First-principles data

Ta₆Ti (No. 148)
functional: PBEsol
DOS near EF (about ±0.4 eV): 1.395 states/eV per atom

Sn₂Cu₃Ag₃ (No. 6), nickel substituting for silver (Ni_Ag) (site 1 of 3), with 8.33% nickel
functional: LDA
DOS near EF (about ±0.4 eV): 0.283 states/eV per atom

WGe₂SiO₈ (No. 71)
functional: r2SCAN
DOS near EF (about ±0.4 eV): 0.185 states/eV per atom

Ni₃FeB₄ (No. 6), neutral oxygen interstitial (Oᵢ), 32 atoms per supercell
functional: PBEsol
DOS near EF (about ±0.4 eV): 0.410 states/eV per atom
spin polarization near EF: -2.11 %
total spin moment ms of the cell: 0.731 Bohr magnetons
maximum spin magnetic moment on a single atom: 0.373 Bohr magnetons

Sn₃CuAu₂ (No. 164)
functional: r2SCAN
DOS near EF (about ±0.4 eV): 0.314 states/eV per atom

CuO (No. 131)
functional: r2SCAN
DOS near EF (about ±0.4 eV): 0.566 states/eV per atom

Pb₂GaHg₂Pt (No. 166)
functional: PBE
DOS near EF (about ±0.4 eV): 0.372 states/eV per atom

C15 Al₂Sc (No. 227), hafnium substituting for scandium (Hf_Sc), with 12.5% hafnium
functional: PBEsol
DOS near EF (about ±0.4 eV): 0.508 states/eV per atom

GaAl3N3P (P3m1)
functional: PBE
DOS near EF (about ±0.4 eV): 0.070 states/eV per atom

ReMoS₂Te₂ (No. 44)
functional: PBE
DOS near EF (about ±0.4 eV): 0.393 states/eV per atom

A15 CoV₃, aluminum substituting for cobalt (Al_Co), site fraction 1/8
functional: PBE
DOS near EF (about ±0.4 eV): 1.071 states/eV per atom

VTiO₄ (No. 119)
functional: PBEsol
DOS near EF (about ±0.4 eV): 0.444 states/eV per atom
spin polarization near EF: 85.01 %
maximum spin magnetic moment on a single atom: 0.735 Bohr magnetons

Hf₂Ti₃C₂N₃ (No. 160)
functional: PBE
DOS near EF (about ±0.4 eV): 0.303 states/eV per atom

Co3NiSi4 (R3)
functional: SCAN
DOS near EF (about ±0.4 eV): 0.331 states/eV per atom

AlPdHf (No. 216), silver substituting for palladium (Ag_Pd), with 25% silver
functional: SCAN
remark: doubtful
DOS near EF (about ±0.4 eV): 0.938 states/eV per atom

Ni₂CoFe₂ (No. 8), manganese substituting for iron (Mn_Fe) (next to 2 Co, 4 Fe and 6 Ni), with 25% manganese
functional: rev-vdW-DF2
remark: doubtful: the average over energy may be far from the value at the Fermi level itself, and can even change the other way
DOS near EF (about ±0.4 eV): 1.221 states/eV per atom